Computed values

When Au3InAl2 (P4/mmm, no. 123) is calculated with HSE12s, the volume per atom is 18.1 Å³ per atom.

We ran DFT (PBEsol) on Cs2RbTlPd2S4 (Cm, no. 8) and found that its K_0 is 27 GPa.

When AlInWO6 (P312, no. 149) is calculated with DFT (PBEsol), the ⟨ε_∞⟩ is 5.852, the polarization-averaged long-wavelength refractive index is 2.419 and the birefringence (n_e − n_o) is 0.187.

When Ba2TiS2Se2 (I4/mmm) is calculated with r²SCAN+rVV10 (remark: doubtful: the gap is so narrow that the bands may be crossed or inverted), the calculated E_g (direct) is 0.088 eV.

We ran MACE-MPA-0 (machine-learned potential) on Fe2GaB2 (Cmmm, no. 65) and found that its frequency of the lowest Γ-point optical mode (negative values denote imaginary frequencies) is 132.5 cm⁻¹.

We ran r²SCAN+D3(BJ) on Nb5Pd (Cmmm, no. 65) (biaxially strained by -2% in the (010) plane) and found that its electronic density of states near the Fermi level (within about 0.2 eV) is 0.823 states/eV per atom, its strain-induced change in total energy is 12.39 meV per atom and its average in-plane stress (tensile positive) is -5.628 GPa.

When CdInAsS (R3m) is calculated with r²SCAN+D4, the m_h* (harmonic average over directions) is 0.118 mₑ.

When Ba4SbBiO (I4mm, no. 107) is calculated with r2SCAN meta-GGA, the frequency of the lowest Γ-point optical mode (negative values denote imaginary frequencies) is 47.28 cm⁻¹, the lattice thermal conductivity at 300 K, averaged over x, y and z is 1.218 W m⁻¹ K⁻¹, the κ_ph(300 K) perpendicular to the c axis is 1.394 W m⁻¹ K⁻¹, the lattice thermal conductivity in the c direction at 300 K is 0.867 W m⁻¹ K⁻¹ and the isotropic average of the lattice thermal conductivity tensor at 300 K in the absence of isotopic disorder is 1.220 W m⁻¹ K⁻¹.

We ran DFT (PBEsol) on Ni2CuIn (P4/mmm) and found that its volume per atom is 12.8 Å³ per atom.

We ran r2SCAN meta-GGA on B3 magnesium selenide (biaxially strained by -1.2% in the (111) plane) and found that its calculated E_g is 3.35 eV. When unstrained MgSe (zincblende, F-43m) is measured, the band gap is 4.0 eV.

When BeCdZn2S4 (I-42m) is calculated with r2SCAN meta-GGA, the CBM effective mass is 0.23 mₑ.

We ran HSE06+D3(BJ) on Hf2Ti2SSe7 (P3m1, no. 156) (biaxially strained by +2% in the (0001) plane) and found that its calculated E_g (direct) is 0.550 eV, its strain-induced change in total energy is 8.365 meV per atom and its average in-plane stress (tensile positive) is 2.994 GPa.